First-principles data

Mn2Co4GaGe [R-3m] was studied in r²SCAN, where its B_0 equals 203 GPa.
orthorhombic PbIBr [Pnma] was studied in r²SCAN+rVV10, where its elastic stiffness constant C11 equals 31.6 GPa, its elastic stiffness constant C12 equals 12.7 GPa, its elastic stiffness constant C13 equals 10.2 GPa, its elastic stiffness constant C22 equals 38.3 GPa, its elastic stiffness constant C23 equals 18.9 GPa and its elastic stiffness constant C33 equals 25.9 GPa.
Within r²SCAN, tetragonal Sc2CrInC [P4/mmm] is found to have a CIE L* of 72, a color coordinate a* of -1, a b* (CIELAB color) of -2 and a colour coordinate C* (CIELAB) of 3.
trigonal AcCdIO6 [P312] was studied in r²SCAN, where its electron density-of-states effective mass equals 0.49 m0, its conduction band effective density of states N_c at 300 K equals 8.6e+18 per cm³, its ΔE to next CB equals 3.08 eV, its hole effective mass m_h* equals 6.3 m0, its valence-band density-of-states effective mass equals 12 m0 and its N_v at 300 K equals 1.1e+21 per cm³.
Within r²SCAN, Ba2SrAl2Si2 [Immm] is found to have a mean interband ε″ (800–2500 nm) of 11.
Within r²SCAN, rhombohedral ordered Hg0.5Cd0.5F3 [R-3] is found to have an energy above hull (E_hull) of 89 meV atom⁻¹, a cohesive energy of 2.36 eV atom⁻¹, a crystallographic density D_x of 5.97 g/cm^3 and a spin-orbit-corrected formation energy per atom of -1.526 eV atom⁻¹.
tetragonal Ba2Pt3AuSi4 [P-4m2] was studied in r²SCAN, where its EFG V_zz (Ba) equals 2.55 ×10²¹ V/m², its electric field gradient asymmetry η at the barium nucleus equals 0.31, its absolute value of eQV_zz/h at the barium nucleus equals 14.5 MHz and its highest pure quadrupole resonance frequency of barium equals 7.38 MHz.
The 99Ru Mössbauer resonance in tetragonal HfMnRu2 [P4/mmm] was studied in r²SCAN, where its Ru Mössbauer isomer shift with respect to ruthenium metal equals -0.14 mm/s, its ruthenium nuclear quadrupole coupling e²Qq equals -0.27 mm/s, its EFG V_zz (Ru) equals -3.55 ×10²¹ V/m² and its electric field gradient asymmetry η at the ruthenium nucleus equals 0.71.
monoclinic K3Ba2NpO6 [C2/m] was studied in r²SCAN shifted to the HSE06 gap, where its direct absorption onset at α = 1 μm⁻¹ equals 3.17 eV, its calculated blueshift of the absorption onset from the bandgap equals 0.08 eV, its direct absorption onset at α = 10 μm⁻¹ equals 5.43 eV, its direct optical absorption coefficient α at λ = 589 nm equals 0.00 per μm and its ideal solar cell efficiency for a 0.5 μm thick absorber with direct absorption only equals 1.7 %.
C14H23NO2 [P-1] was studied in r²SCAN+rVV10, where its energy above hull (E_hull) equals 84 meV atom⁻¹, its cohesive energy equals 4.55 eV atom⁻¹ and its crystallographic density D_x equals 1.18 g/cm^3.
tetragonal ScRhPt6 [P4/mmm] was studied in r²SCAN, where its net spin moment equals 0.29 μB/atom.
Within r²SCAN+rVV10 shifted to the HSE06 gap, monoclinic KNaZnTe2 [C2/c] is found to have a refractive index n_b at 589 nm of 2.39, a principal refractive index at 589 nm (axis close to the bc-plane normal) of 2.41 and a refractive index at 589 nm at 4° to the c axis of 2.52.